Simulation summary

r2SCAN gives the (100) surface of TiRuO4 [P-421m] (7.0 Å film) an E_vac − E_F of 6.49 eV.

PBE gives a (001) slab of NiAl2 [Immm, #71] (4.0 Å film) an E_vac − E_F of 4.14 eV.

LDA gives a 2D sheet of TlGaTeS [R3m, #160] (2 layers) an E_vac − E_F of 4.79 eV.

LDA predicts that a 2D sheet of PbGa2GeTe2 [C2/m, #12] (2 layers) has an E_vac − E_F of 4.37 eV.

PBEsol gives the (110) surface of galena (PbS) [Fm-3m] (14.6 Å film) (remark: doubtful) an E_vac − E_F of 4.29 eV. Measurements on PbS (Fm-3m) find a work function of 4.8 eV.

RPBE gives a (001) film of AuGa (about 13 Å thick) an E_vac − E_F of 3.96 eV.

WC gives the (100) surface of MoRuNi [C2/m] (9.3 Å film) an E_vac − E_F of 4.52 eV.

PBEsol predicts that a (110) slab of RuCuAl2 [Cmme, #67] (4.3 Å film) has an E_vac − E_F of 4.72 eV.